Computed values

NbTi₂InB (niobium titanium indium boride) in No. 123 was studied in DFT (PBEsol), where its resistivity times mean free path, ρλ (in the basal plane) equals 16.11 10⁻¹⁶ Ω m², its resistivity times mean free path, ρλ (along c) equals 12.68 10⁻¹⁶ Ω m², its Poisson's ratio (Hill average) equals 0.264, its longitudinal speed of sound in a polycrystal equals 6.304 km/s, its transverse speed of sound in a polycrystal equals 3.571 km/s and its elastic Debye temperature equals 468.7 K.